Computed values

r2SCAN+rVV10 gives tetragonal NbP (001)/trigonal Te (10$\bar{1}$0) an interfacial dipole energy of 0.02 eV.

r2SCAN+rVV10 predicts that a vertical HgI$_{2}$/In2Se3-oct heterostructure of monolayers has an interface dipole potential step of -0.067 eV.

r2SCAN+rVV10 gives cubic C (100)/cubic AgBr (100) an interfacial dipole energy of -0.75 eV.

r2SCAN+rVV10 gives tetragonal LaCuOS (001)/cubic ScPtSb (100) an interfacial dipole energy of 0.52 eV.

r2SCAN+rVV10 predicts that cubic YPd$_{3}$ (110)/perovskite YScO$_{3}$ (001) has an interfacial dipole energy of 0.75 eV.

r2SCAN+rVV10 gives HfO$_{2}$ (010) (Pbca)/rhombohedral Sr$_{3}$P$_{2}$O$_{8}$ (01$\bar{1}$2) an interfacial dipole energy of 1.63 eV.

r2SCAN+rVV10 gives monoclinic In$_{6}$S$_{7}$ (001)/orthorhombic MgB$_{4}$ (100) an interfacial dipole energy of 1.49 eV.

r2SCAN+rVV10 gives Bi2Te2S on PdS2 an interface dipole potential step of -0.039 eV.